Mg4SnSiO8 [F-43m] / HSE06 (remark: doubtful: it includes the strain energy of another functional's geometry) / ΔE_mix vs. Fd-3m Mg2SiO4 and Fd-3m Mg2SnO4: 31.18 meV per atom